Relaxed structures from a DFT study of interstitial N at the threading edge (a-type) dislocation in GaN (P63mc)

They can include metastable forms and reference structures, such as a clean host or a free molecule. Learned potentials proposed many of the starting structures, and made any amorphous part.

The defect in the dipole's cell (Ga340N341, charge -2, net moment 1 μB), relaxed in r2SCAN:
681
Lattice="27.1075 0 -0.0001 1.6682 27.6389 -0.0003 0 0 10.3674" pbc="T T T"
Ga 19.43 0.182 0.007
Ga 16.036 0.354 0.015
Ga 12.646 0.545 0.012
Ga 5.902 0.698 0
Ga 9.263 0.705 0.006
Ga 21.12 2.892 0
Ga 17.806 2.954 0.006
Ga 14.447 3.116 0.008
Ga 11.043 3.32 0.005
Ga 7.589 3.469 0.003
Ga 19.514 5.642 0.002
Ga 16.253 5.737 0.003
Ga 18.037 8.45 0.007
Ga 21.159 8.384 0.002
Ga 14.954 8.592 0.008
Ga 11.946 8.801 0.005
Ga 19.645 11.2 0.007
Ga 16.616 11.347 0.01
Ga 13.624 11.546 0.008
Ga 10.68 11.814 0
Ga 21.191 13.945 0.003
Ga 18.191 14.105 0.012
Ga 15.204 14.306 0.014
Ga 12.222 14.521 0.01
Ga 9.181 14.641 0.001
Ga 19.766 16.857 0.012
Ga 16.791 17.068 0.027
Ga 13.784 17.256 0.018
Ga 10.732 17.381 0.009
Ga 18.489 19.816 0.04
Ga 15.437 19.987 0.029
Ga 12.338 20.115 0.016
Ga 9.208 20.174 0.004
Ga 17.358 22.637 0.035
Ga 14.087 22.804 0.018
Ga 10.846 22.899 0.007
Ga 22.754 25.015 -0.001
Ga 19.297 25.223 0.029
Ga 15.904 25.418 0.021
Ga 9.242 25.638 0.002
Ga 12.555 25.577 0.01
Ga 21.409 19.563 0.2
Ga 20.631 22.46 0.221
N 22.151 21.351 0.482
N 24.084 19.497 1.808
N 24.294 8.402 1.946
N 27.409 8.516 1.942
N 3.339 8.736 1.937
N 11.932 8.823 1.944
N 6.166 9.147 1.895
N 9.119 9.205 1.891
N 19.645 11.199 1.948
N 22.709 11.158 1.937
N 25.767 11.24 1.93
N 1.663 11.455 1.93
N 4.593 11.774 1.921
N 10.693 11.84 1.93
N 7.636 11.929 1.921
N 21.186 13.93 1.934
N 24.227 13.947 1.912
N 27.212 14.175 1.915
N 3.066 14.461 1.921
N 12.23 14.54 1.947
N 6.102 14.63 1.929
N 9.183 14.654 1.937
N 22.714 16.607 1.877
N 19.719 16.792 1.94
N 25.674 16.87 1.885
N 1.527 17.173 1.905
N 4.563 17.349 1.925
N 7.644 17.419 1.939
N 10.73 17.392 1.949
N 27.009 19.877 1.862
N 2.958 20.056 1.912
N 6.069 20.154 1.935
N 9.201 20.176 1.949
N 24.892 22.443 1.865
N 28.208 22.677 1.915
N 4.365 22.828 1.935
N 26.259 25.208 1.934
N 2.567 25.413 1.94
N 19.429 0.172 1.976
N 22.782 0.155 1.961
N 26.196 0.313 1.953
N 16.017 0.353 1.978
N 2.503 0.505 1.957
N 12.637 0.525 1.976
N 5.9 0.679 1.968
N 9.257 0.69 1.975
N 17.804 2.939 1.971
N 21.122 2.88 1.964
N 24.439 2.913 1.959
N 0.708 3.053 1.959
N 14.437 3.1 1.972
N 4.126 3.252 1.966
N 11.038 3.292 1.975
N 7.586 3.462 1.984
N 19.511 5.634 1.963
N 22.763 5.616 1.958
N 16.245 5.73 1.968
N 26.036 5.679 1.957
N 2.256 5.833 1.961
N 12.929 5.903 1.971
N 5.673 6.107 1.975
N 9.518 6.176 1.979
N 21.159 8.383 1.951
N 18.032 8.453 1.956
N 14.943 8.604 1.956
N 16.615 11.352 1.954
N 13.626 11.565 1.95
N 18.182 14.091 1.951
N 15.206 14.321 1.957
N 16.772 17.078 1.969
N 13.777 17.271 1.959
N 18.407 19.818 1.975
N 15.393 19.998 1.97
N 12.319 20.122 1.96
N 17.258 22.638 1.986
N 14.047 22.804 1.972
N 7.606 22.902 1.95
N 10.831 22.893 1.962
N 22.749 24.999 1.974
N 19.242 25.27 1.988
N 15.88 25.407 1.982
N 5.924 25.568 1.953
N 9.237 25.624 1.964
N 12.543 25.565 1.972
N 21.287 19.439 2.068
N 20.346 22.571 2.08
Ga 23.266 21.218 2.264
Ga 22.701 18.396 2.543
Ga 25.624 18.715 2.508
Ga 1.465 19.016 2.546
Ga 26.602 21.676 2.508
Ga 24.561 24.236 2.535
Ga 19.455 2.016 2.597
Ga 22.78 2.003 2.588
Ga 26.152 2.144 2.587
Ga 16.085 2.177 2.603
Ga 2.452 2.336 2.591
Ga 12.701 2.36 2.604
Ga 5.885 2.53 2.599
Ga 9.287 2.545 2.603
Ga 21.133 4.719 2.594
Ga 17.858 4.779 2.598
Ga 24.41 4.752 2.59
Ga 0.625 4.884 2.59
Ga 14.545 4.929 2.601
Ga 4.016 5.081 2.598
Ga 11.162 5.127 2.603
Ga 7.573 5.321 2.638
Ga 19.575 7.474 2.599
Ga 22.733 7.456 2.594
Ga 25.889 7.517 2.591
Ga 16.437 7.567 2.602
Ga 1.905 7.655 2.592
Ga 13.344 7.721 2.603
Ga 4.935 7.869 2.596
Ga 10.346 7.928 2.599
Ga 21.168 10.22 2.595
Ga 24.261 10.239 2.588
Ga 18.089 10.292 2.603
Ga 15.053 10.447 2.604
Ga 27.33 10.355 2.586
Ga 3.232 10.576 2.586
Ga 12.063 10.66 2.598
Ga 6.149 10.943 2.59
Ga 9.146 10.987 2.592
Ga 19.649 13.03 2.599
Ga 22.713 12.988 2.583
Ga 25.774 13.072 2.574
Ga 16.635 13.193 2.605
Ga 1.663 13.299 2.575
Ga 13.653 13.409 2.603
Ga 4.623 13.591 2.584
Ga 10.68 13.649 2.599
Ga 7.647 13.727 2.592
Ga 21.181 15.753 2.582
Ga 24.25 15.767 2.553
Ga 18.185 15.926 2.606
Ga 27.227 16.018 2.556
Ga 15.222 16.169 2.61
Ga 3.084 16.294 2.57
Ga 6.116 16.45 2.585
Ga 12.225 16.367 2.605
Ga 9.18 16.472 2.596
Ga 19.771 18.623 2.623
Ga 16.858 18.93 2.62
Ga 13.83 19.107 2.611
Ga 4.53 19.179 2.573
Ga 7.638 19.247 2.588
Ga 10.749 19.221 2.6
Ga 18.849 21.619 2.626
Ga 15.624 21.826 2.607
Ga 2.764 21.879 2.557
Ga 5.999 21.984 2.577
Ga 9.216 22.008 2.591
Ga 12.421 21.953 2.601
Ga 20.891 24.238 2.639
Ga 17.535 24.451 2.601
Ga 28.012 24.489 2.555
Ga 14.18 24.632 2.602
Ga 4.275 24.655 2.572
Ga 7.59 24.736 2.586
Ga 10.878 24.728 2.596
Ga 22.765 26.871 2.586
Ga 26.187 27.033 2.576
Ga 19.345 27.069 2.604
Ga 2.5 27.237 2.579
Ga 15.963 27.235 2.605
Ga 5.898 27.405 2.586
Ga 12.587 27.405 2.601
Ga 9.248 27.467 2.594
Ga 7.658 8.44 2.721
N 23.418 21.289 4.284
N 25.64 18.686 4.435
N 26.157 2.182 4.548
N 24.411 4.773 4.548
N 0.623 4.91 4.548
N 19.577 7.473 4.546
N 22.732 7.457 4.541
N 25.884 7.516 4.536
N 1.891 7.648 4.531
N 16.445 7.561 4.547
N 13.366 7.707 4.542
N 4.908 7.846 4.525
N 10.386 7.899 4.527
N 7.667 8.15 4.516
N 21.166 10.207 4.538
N 24.266 10.226 4.53
N 18.082 10.275 4.544
N 27.341 10.337 4.525
N 15.047 10.425 4.545
N 3.246 10.556 4.524
N 12.056 10.638 4.537
N 6.169 10.897 4.508
N 9.136 10.947 4.508
N 19.636 13.006 4.537
N 22.715 12.966 4.522
N 25.791 13.049 4.512
N 16.618 13.168 4.546
N 1.685 13.274 4.515
N 13.637 13.383 4.545
N 4.646 13.563 4.516
N 10.667 13.624 4.53
N 7.652 13.704 4.52
N 21.173 15.719 4.52
N 24.264 15.738 4.485
N 18.165 15.897 4.547
N 27.246 15.992 4.493
N 3.105 16.268 4.509
N 12.214 16.346 4.545
N 6.126 16.432 4.522
N 9.178 16.456 4.534
N 22.725 18.353 4.453
N 19.729 18.578 4.55
N 1.48 18.992 4.491
N 4.539 19.167 4.518
N 7.64 19.239 4.534
N 10.746 19.211 4.546
N 26.635 21.687 4.468
N 2.773 21.884 4.515
N 6.003 21.989 4.534
N 9.218 22.012 4.548
N 24.57 24.322 4.505
N 28.017 24.528 4.52
N 4.279 24.68 4.535
N 7.592 24.754 4.548
N 26.195 27.082 4.542
N 2.506 27.277 4.542
N 19.451 2.046 4.563
N 22.784 2.036 4.554
N 16.087 2.202 4.566
N 2.456 2.373 4.554
N 12.7 2.39 4.569
N 5.888 2.556 4.568
N 9.285 2.567 4.573
N 21.133 4.736 4.553
N 17.859 4.796 4.557
N 14.552 4.947 4.56
N 4.015 5.11 4.56
N 11.167 5.151 4.567
N 7.58 5.332 4.596
N 15.207 16.141 4.554
N 16.851 18.901 4.567
N 13.825 19.09 4.558
N 18.855 21.592 4.596
N 15.636 21.821 4.575
N 12.425 21.954 4.561
N 20.953 24.293 4.602
N 17.53 24.48 4.58
N 10.878 24.743 4.559
N 14.177 24.651 4.569
N 22.767 26.92 4.563
N 19.354 27.091 4.575
N 15.96 27.267 4.571
N 5.903 27.434 4.552
N 12.583 27.43 4.567
N 9.249 27.489 4.56
Ga 24.036 19.607 4.986
Ga 24.802 22.429 4.988
Ga 25.665 16.888 5.126
Ga 1.526 17.16 5.148
Ga 26.972 19.869 5.115
Ga 28.175 22.683 5.123
Ga 19.43 0.187 5.191
Ga 22.783 0.176 5.175
Ga 26.19 0.34 5.172
Ga 16.031 0.361 5.201
Ga 2.499 0.534 5.176
Ga 12.645 0.545 5.196
Ga 5.9 0.697 5.183
Ga 9.261 0.704 5.19
Ga 21.121 2.893 5.184
Ga 24.439 2.933 5.178
Ga 17.806 2.955 5.19
Ga 0.704 3.081 5.178
Ga 14.445 3.117 5.192
Ga 4.125 3.283 5.181
Ga 11.042 3.319 5.189
Ga 7.588 3.469 5.187
Ga 19.514 5.641 5.186
Ga 22.762 5.625 5.182
Ga 16.253 5.736 5.187
Ga 26.031 5.692 5.177
Ga 2.248 5.847 5.174
Ga 12.941 5.909 5.182
Ga 5.674 6.13 5.173
Ga 9.517 6.205 5.174
Ga 18.036 8.447 5.191
Ga 21.159 8.381 5.186
Ga 24.293 8.401 5.181
Ga 27.404 8.51 5.179
Ga 14.952 8.59 5.193
Ga 3.332 8.72 5.18
Ga 11.945 8.8 5.189
Ga 6.201 9.093 5.165
Ga 9.096 9.151 5.163
Ga 19.643 11.192 5.192
Ga 22.712 11.155 5.182
Ga 25.773 11.235 5.175
Ga 16.611 11.338 5.196
Ga 1.671 11.443 5.172
Ga 13.622 11.545 5.192
Ga 4.613 11.75 5.173
Ga 10.678 11.814 5.184
Ga 7.639 11.906 5.177
Ga 21.187 13.926 5.185
Ga 24.234 13.95 5.167
Ga 18.177 14.08 5.2
Ga 27.221 14.171 5.158
Ga 15.199 14.303 5.198
Ga 3.081 14.444 5.167
Ga 12.219 14.521 5.194
Ga 6.11 14.617 5.177
Ga 9.179 14.641 5.185
Ga 22.724 16.618 5.178
Ga 19.725 16.775 5.22
Ga 16.776 17.061 5.207
Ga 4.563 17.338 5.168
Ga 13.776 17.255 5.203
Ga 7.643 17.412 5.182
Ga 10.727 17.381 5.193
Ga 2.938 20.05 5.153
Ga 15.417 19.985 5.216
Ga 12.328 20.115 5.201
Ga 6.062 20.152 5.174
Ga 9.201 20.174 5.188
Ga 17.314 22.641 5.231
Ga 4.351 22.838 5.161
Ga 14.076 22.806 5.204
Ga 7.603 22.911 5.179
Ga 10.84 22.899 5.191
Ga 22.767 25.029 5.188
Ga 26.24 25.225 5.152
Ga 19.27 25.255 5.229
Ga 2.553 25.435 5.162
Ga 15.899 25.419 5.201
Ga 5.919 25.586 5.174
Ga 9.239 25.638 5.185
Ga 12.552 25.578 5.194
Ga 21.318 19.274 5.252
Ga 18.444 19.786 5.254
Ga 20.428 22.545 5.288
N 24.111 19.504 6.919
N 24.966 22.496 6.962
N 22.784 0.155 7.145
N 26.199 0.316 7.136
N 2.505 0.507 7.14
N 21.121 2.878 7.148
N 24.439 2.914 7.143
N 0.709 3.055 7.142
N 4.127 3.252 7.149
N 19.511 5.635 7.147
N 22.763 5.617 7.142
N 26.036 5.68 7.14
N 2.256 5.835 7.145
N 21.159 8.385 7.136
N 24.294 8.404 7.13
N 18.033 8.456 7.141
N 27.408 8.518 7.126
N 14.945 8.606 7.141
N 3.339 8.737 7.12
N 11.933 8.823 7.127
N 6.166 9.147 7.079
N 9.12 9.205 7.075
N 19.647 11.206 7.132
N 22.709 11.164 7.122
N 25.765 11.246 7.114
N 16.618 11.359 7.139
N 1.662 11.456 7.113
N 13.627 11.566 7.134
N 4.593 11.775 7.105
N 10.694 11.84 7.114
N 7.636 11.929 7.105
N 21.191 13.946 7.116
N 24.222 13.965 7.098
N 18.191 14.109 7.139
N 27.211 14.176 7.096
N 15.21 14.324 7.14
N 3.066 14.461 7.105
N 12.232 14.54 7.131
N 6.103 14.63 7.112
N 9.184 14.654 7.121
N 22.712 16.663 7.09
N 19.742 16.838 7.146
N 25.675 16.871 7.057
N 16.782 17.083 7.148
N 1.527 17.173 7.089
N 4.564 17.348 7.108
N 13.783 17.272 7.143
N 7.646 17.419 7.122
N 10.733 17.392 7.133
N 21.321 19.562 7.056
N 27.017 19.883 7.056
N 2.962 20.058 7.094
N 12.327 20.121 7.145
N 6.072 20.155 7.118
N 9.205 20.176 7.133
N 20.504 22.483 7.124
N 28.234 22.69 7.079
N 4.374 22.831 7.114
N 7.61 22.903 7.133
N 10.838 22.892 7.146
N 26.269 25.214 7.119
N 2.573 25.417 7.122
N 5.926 25.569 7.136
N 9.239 25.623 7.147
N 19.432 0.164 7.16
N 16.026 0.339 7.163
N 12.64 0.523 7.16
N 5.902 0.679 7.152
N 9.258 0.689 7.159
N 17.806 2.937 7.155
N 14.44 3.095 7.157
N 11.039 3.292 7.159
N 7.587 3.462 7.168
N 16.246 5.73 7.152
N 12.931 5.902 7.155
N 5.673 6.108 7.159
N 9.519 6.176 7.162
N 18.427 19.828 7.177
N 15.409 19.998 7.156
N 17.305 22.634 7.179
N 14.066 22.8 7.158
N 22.775 24.995 7.16
N 19.263 25.23 7.183
N 15.885 25.403 7.163
N 12.546 25.563 7.156
Ga 24.245 15.788 7.746
Ga 27.227 16.015 7.737
Ga 22.689 18.491 7.721
Ga 25.643 18.697 7.687
Ga 1.476 19.014 7.733
Ga 23.792 21.184 7.671
Ga 26.684 21.696 7.703
Ga 2.782 21.881 7.736
Ga 24.588 24.257 7.727
Ga 28.025 24.498 7.739
Ga 19.455 2.011 7.782
Ga 22.78 2.003 7.773
Ga 26.154 2.146 7.77
Ga 16.089 2.168 7.788
Ga 2.454 2.337 7.775
Ga 12.703 2.358 7.789
Ga 5.886 2.531 7.782
Ga 9.288 2.544 7.787
Ga 21.132 4.718 7.778
Ga 17.859 4.777 7.783
Ga 24.41 4.753 7.774
Ga 0.625 4.885 7.774
Ga 14.547 4.927 7.785
Ga 4.016 5.082 7.782
Ga 11.163 5.127 7.787
Ga 7.574 5.321 7.822
Ga 19.576 7.475 7.783
Ga 22.733 7.457 7.777
Ga 25.888 7.518 7.774
Ga 16.438 7.568 7.786
Ga 1.904 7.656 7.776
Ga 13.345 7.721 7.787
Ga 4.935 7.869 7.78
Ga 10.347 7.928 7.783
Ga 21.169 10.223 7.78
Ga 24.26 10.242 7.772
Ga 18.091 10.296 7.787
Ga 27.329 10.358 7.769
Ga 15.056 10.45 7.788
Ga 3.231 10.577 7.769
Ga 12.064 10.661 7.781
Ga 6.149 10.943 7.774
Ga 9.147 10.988 7.776
Ga 19.654 13.04 7.785
Ga 22.712 12.995 7.769
Ga 25.769 13.079 7.759
Ga 16.642 13.203 7.791
Ga 1.661 13.298 7.758
Ga 13.657 13.411 7.786
Ga 4.623 13.591 7.768
Ga 10.681 13.649 7.783
Ga 7.647 13.728 7.775
Ga 21.191 15.768 7.778
Ga 18.203 15.952 7.8
Ga 15.232 16.172 7.794
Ga 3.085 16.293 7.755
Ga 6.117 16.45 7.769
Ga 12.23 16.368 7.789
Ga 9.183 16.473 7.78
Ga 19.848 18.705 7.811
Ga 16.877 18.93 7.813
Ga 13.841 19.109 7.796
Ga 4.534 19.179 7.757
Ga 7.641 19.247 7.772
Ga 10.754 19.222 7.784
Ga 18.93 21.628 7.814
Ga 15.651 21.824 7.799
Ga 6.006 21.985 7.76
Ga 9.221 22.008 7.775
Ga 12.432 21.953 7.786
Ga 20.942 24.181 7.812
Ga 17.534 24.453 7.798
Ga 14.184 24.63 7.788
Ga 4.28 24.657 7.755
Ga 7.593 24.736 7.77
Ga 10.881 24.727 7.78
Ga 22.769 26.87 7.776
Ga 19.357 27.045 7.796
Ga 26.193 27.04 7.758
Ga 2.504 27.24 7.762
Ga 15.965 27.231 7.79
Ga 5.9 27.406 7.77
Ga 12.589 27.404 7.785
Ga 9.249 27.467 7.778
Ga 7.659 8.44 7.905
N 23.956 21.191 9.462
N 22.702 18.437 9.634
N 25.703 18.636 9.612
N 19.452 2.043 9.746
N 22.785 2.037 9.738
N 16.088 2.199 9.749
N 26.159 2.186 9.732
N 2.458 2.376 9.737
N 21.133 4.736 9.736
N 17.86 4.796 9.741
N 24.411 4.774 9.732
N 0.623 4.911 9.732
N 14.553 4.947 9.744
N 4.016 5.111 9.743
N 19.577 7.474 9.73
N 22.731 7.458 9.725
N 25.884 7.517 9.719
N 1.891 7.649 9.714
N 16.446 7.563 9.731
N 13.368 7.708 9.725
N 4.909 7.846 9.708
N 10.387 7.9 9.711
N 7.668 8.15 9.7
N 21.166 10.21 9.721
N 24.264 10.227 9.713
N 18.085 10.28 9.728
N 27.339 10.338 9.709
N 15.051 10.43 9.729
N 3.248 10.553 9.708
N 12.059 10.639 9.721
N 6.171 10.896 9.692
N 9.137 10.947 9.692
N 19.643 13.016 9.721
N 22.714 12.973 9.705
N 25.787 13.053 9.695
N 16.63 13.18 9.731
N 1.691 13.266 9.698
N 13.642 13.385 9.729
N 4.648 13.561 9.7
N 10.67 13.625 9.714
N 7.654 13.704 9.703
N 21.181 15.736 9.702
N 24.261 15.753 9.672
N 18.197 15.931 9.734
N 27.265 15.972 9.674
N 15.22 16.145 9.738
N 3.113 16.265 9.693
N 12.22 16.347 9.728
N 6.131 16.431 9.706
N 9.183 16.456 9.717
N 19.862 18.68 9.744
N 1.508 18.986 9.673
N 13.839 19.091 9.742
N 4.552 19.165 9.701
N 7.648 19.238 9.717
N 10.754 19.211 9.73
N 26.754 21.706 9.661
N 2.815 21.886 9.696
N 6.018 21.99 9.717
N 9.225 22.011 9.731
N 12.432 21.954 9.744
N 24.599 24.319 9.697
N 28.038 24.538 9.705
N 4.288 24.684 9.719
N 10.88 24.743 9.743
N 7.596 24.755 9.732
N 22.773 26.916 9.749
N 26.202 27.092 9.723
N 2.512 27.285 9.725
N 5.906 27.437 9.735
N 9.25 27.49 9.744
N 12.7 2.39 9.752
N 5.89 2.557 9.751
N 9.286 2.568 9.757
N 11.168 5.152 9.751
N 7.581 5.332 9.78
N 16.881 18.904 9.754
N 18.91 21.633 9.778
N 15.651 21.823 9.758
N 20.959 24.271 9.774
N 17.531 24.486 9.767
N 14.18 24.651 9.753
N 19.358 27.083 9.758
N 15.961 27.266 9.755
N 12.585 27.43 9.751
Ga 6.202 9.092 10.349
Ga 9.097 9.151 10.347
Ga 24.229 13.961 10.349
Ga 27.228 14.159 10.344
Ga 3.083 14.442 10.35
Ga 22.717 16.681 10.329
Ga 25.691 16.857 10.321
Ga 1.535 17.157 10.331
Ga 24.126 19.509 10.267
Ga 27.004 19.869 10.291
Ga 2.956 20.051 10.338
Ga 24.984 22.481 10.297
Ga 28.245 22.699 10.33
Ga 4.375 22.842 10.348
Ga 26.258 25.243 10.338
Ga 2.565 25.445 10.348
Ga 22.783 0.175 10.359
Ga 26.195 0.346 10.357
Ga 2.503 0.538 10.361
Ga 24.439 2.934 10.362
Ga 0.705 3.083 10.362
Ga 4.126 3.284 10.365
Ga 22.761 5.626 10.365
Ga 26.031 5.693 10.361
Ga 2.248 5.848 10.357
Ga 12.942 5.909 10.365
Ga 5.675 6.13 10.356
Ga 9.517 6.206 10.358
Ga 24.292 8.402 10.364
Ga 27.404 8.511 10.363
Ga 3.333 8.719 10.364
Ga 22.711 11.16 10.365
Ga 25.771 11.238 10.358
Ga 1.673 11.439 10.356
Ga 4.614 11.749 10.357
Ga 7.64 11.906 10.361
Ga 6.112 14.616 10.36
Ga 4.569 17.337 10.352
Ga 7.647 17.411 10.365
Ga 6.071 20.153 10.357
Ga 7.612 22.912 10.363
Ga 5.924 25.589 10.359
